* GeTi3C3Sn [Amm2]: HSE06 hybrid DFT heat of formation 0.23 eV/atom
* ScIr2Ga2 [I4/mmm], with the lattice vectors of LaIr2Ga2: MACE-MPA-0 (machine-learned potential) lowest zone-centre optic mode frequency (negative when imaginary) -81.55 cm-1